Simulation summary

freestanding (101)-oriented HfO₂ thin film 8 cation layers thick, cut from the ferroelectric orthorhombic Pca2_1 phase, c as polar axis, positive polar surface functionalized with OH⁻ and negative one with H⁺, areal density 2 per 36 Å² each
functional: r2SCAN+rVV10
remark: not checked against measurements
ECN of cation layer 7 from the P+ surface: 6.3
ECN of cation layer 8 from the P+ surface: 5.2

gas-phase reaction TaCl(NMe2)4 → Ta(NMe2)4 + Cl
functional: PBE0-D3(BJ)
bond strength as the dissociation enthalpy at T = 298 K: 415.3 kJ/mol
reaction entropy at a temperature of 298 K and a pressure of 1 bar: 137 J/(mol K)

solid Ti(C10H21N3)(C5H5)2 (C10H21N3 has SMILES CC(C)N=C([N-]C(C)C)[N-]C(C)C), molecular crystal in the P21/c structure, primitive cell of 4 formula units
functional: PBE0-D4//rev-vdW-DF2
remark: the same calculation in rev-vdW-DF2 missed its lab check on differences between like compounds; the crystal's bond lengths may be wrong, to judge by measurements
energy of sublimation in the static-lattice approximation: 105.2 kJ/mol
estimated sublimation enthalpy ΔH_sub at 298 K (static ΔE_sub − 2RT): 100.2 kJ/mol
DFT-D4 dispersion term in the electronic sublimation energy: 118.2 kJ/mol

Si-terminated (0001) surface of 4H-SiC with one hydrogen atom adsorbed on each terminal Si, O atom (in HO2; bonded to H and O) of reacted O3 (split into OH (with H from the slab, on Si) and HO2 (with H from the slab, on Si)), θ = 1.02 nm⁻²
functional: r2SCAN on r2SCAN+rVV10 geometries
remark: other products may be lower
O Bader charge (ground state): -0.62 e